Simulation summary

wurtzite InN (P6_3mc, No. 186), +3% [0001] uniaxial strain
functional: PBEsol+D3(BJ)
energy relative to the unstrained cell: 7.378 meV/atom
uniaxial stress, positive in tension: 5.590 GPa